PBEsol predicts that LiCaMgAlS4 (Pc) has a maximum longitudinal piezoelectric constant e33 of 2.21 C/m², a maximum longitudinal piezoelectric coefficient d33 of 94.2 pC/N, a maximum piezoelectric voltage constant g33 of 254.0 mV m/N, a maximum shear-mode piezoelectric charge coefficient of 106.5 pC/N, a hydrostatic charge constant (dh) of 78.1 pC/N and a maximum thickness-mode coupling k_t² for longitudinal bulk acoustic waves of 45.9 %.